Calculated properties

Si(OSiH3)(OH)2–OSiH3 + H3O⁺(aq) (Si–O acid hydrolysis, SiO2 cluster model), associative pathway, 2 additional explicit waters, etchant concentration 1 mol/L | DLPNO-CCSD(T)/CBS//B3LYP-D4 plus ωB97M-V/SMD solvation (remark: this method missed its lab check; probably too high, as the hydronium must stay beside the bond) | Gibbs free energy of association of the separated reactants into the reactant complex at 25 °C 27.4 kJ mol⁻¹ | Gibbs free energy of the first transition state (Si-O bond formation and H transfer) relative to the separated reactants at 25 °C 87.0 kJ mol⁻¹ | ΔGIM relative to the sum of the isolated reactants (adduct intermediate, T = 25 °C) 75.9 kJ mol⁻¹ | G(TS2) − G(separated reactants) for Si–O bond breaking with H transfer at 25 °C 87.9 kJ mol⁻¹ | relative Gibbs energy of the post-reaction complex (25 °C, separated reactants as zero) 50.5 kJ mol⁻¹
bare Co(0001), ordered monolayer of the phosphonic acid C10H6F17O3P (R-PO(OH)2 → RPO3* + H2, R = 1H,1H,2H,2H-perfluorodecyl), 3.17 molecules per nm², 1 per cell | rev-vdW-DF2 (remark: this kind of calculation missed its lab check; such changes were mostly too negative) | work function difference (coated minus uncoated) -0.07 eV
4H-SiC (P63mc), Ti on Si's site next to interstitial H, in its lowest form at each charge | HSE06 (remark: not checked against measurements) | lowest principal value of the elastic dipole tensor for q = +1, EF = E_VBM (positive = expansive) 5.7 eV | elastic dipole P_mid (intermediate eigenvalue, positive for outward expansion of the crystal), charge +1, EF = VBM 17.2 eV | largest principal elastic dipole component, q = +1, Fermi level referenced to and set at the VBM (positive sign for lattice dilation) 17.5 eV
CH3C(CH2)NC(CH3)NCH(CH2)CH2 adsorbed on Al-terminated NiAl(100) | rev-vdW-DF2 (remark: this method missed its lab check) | formation energy E_f with respect to gaseous CH4, NH3 and H2 4.48 eV